{"formula": "AlGaHfMgO6", "sg": "R3", "xc": "r2SCAN0", "remark": "doubtful: it includes the strain energy of another functional's geometry", "ΔH_mix relative to MgGa2HfO6 (R3) and MgAl2HfO6 (R3) [meV per atom]": 4.358}
{"formula": "CSb2Ti6(111) surface", "sg": "Fm-3m", "case": "t_film = 9.6 Å", "xc": "DFT-LDA", "DOS within ~0.2 eV of E_F [states/eV per atom]": 1.218}
{"formula": "ferroelectric RbH2PO4", "sg": "Fdd2", "case": "F substituting for O (next to 1 H and 1 P), 1 in 16", "xc": "r2SCAN meta-GGA", "remark": "doubtful", "M_tot per cell [μB]": 0.407, "maximum spin magnetic moment on a single atom [μB]": 0.009}
{"formula": "Ru8PbB9", "sg": "R3m", "case": "far pair", "xc": "HSE12+SOC", "remark": "doubtful: it includes the strain energy of another functional's geometry", "pair interaction energy (negative = attractive) [eV]": -0.386}